DFT results

amorphous Se0.61Ge0.27As0.12 | r2SCAN with HSE06's shift (remark: a learned potential made the glass) | refractive index at 1550 nm: 2.680
amorphous S0.74As0.26 | r2SCAN with HSE06's shift (remark: a learned potential made the glass) | refractive index at 1550 nm: 2.330
amorphous Se0.49Sb0.32Ge0.19 | r2SCAN with HSE06's shift (remark: a learned potential made the glass) | refractive index at 1550 nm: 3.784
amorphous Se0.61Te0.16In0.13Ge0.1 | r2SCAN with HSE06's shift (remark: a learned potential made the glass) | refractive index at 1550 nm: 3.014
amorphous As0.32Se0.3Ge0.22Te0.16 | r2SCAN with HSE06's shift (remark: a learned potential made the glass) | refractive index at 1550 nm: 3.205
amorphous As0.4Te0.31Ge0.29 | r2SCAN with HSE06's shift (remark: a learned potential made the glass) | refractive index at 1550 nm: 4.507
amorphous Te0.49Si0.31Ge0.2 | r2SCAN with HSE06's shift (remark: a learned potential made the glass) | refractive index at 1550 nm: 3.676